a-InGaZnO4 obtained at a quenching rate of 3 K ps⁻¹, O atom (neighbours Ga at 1.85 Å (which has 5 O), Zn at 2.15 Å (4 O), In at 2.23 Å (6 O), In at 2.25 Å (5 O); 2.44 Å from the defect) at an O vacancy (charge +2; the missing O was bonded to 2 In and 1 Ga; nearest metals Ga at 2.3 Å, In at 2.5 Å, Zn at 2.6 Å, In at 2.9 Å and Zn at 3.2 Å), broadening = 1 eV, energy calibrated to expt. ZnO peak; LAK with a full core hole on r2SCAN geometries (remark: such values missed their lab check; a learned potential made the glass; includes a lasting rearrangement of the glass); O K-edge onset energy (σ = 0.25 Mb) 531.83 eV; E_centroid (O K-edge XAS, 528–548 eV) 538.47 eV; oxygen K-edge absorption peak energy (1st of 3 peaks) 533.6 eV; E_peak (O K-edge XAS, 2nd of 3 peaks) 538.2 eV; position of the 3rd of 3 oxygen K-edge X-ray absorption peaks 543.8 eV